Simulation summary

AlCu (P4/mmm), (110) surface, 7.9 Å film by PET-OMAD-S (machine-learned potential) → specific surface energy 1.27 J/m^2
GdPdRuSi2 (I-4m2), (100) surface plane, slab thickness = 4.1 Å by DFT-r2SCAN (remark: doubtful: it includes the strain energy of another functional's geometry) → specific surface energy 1.88 J/m^2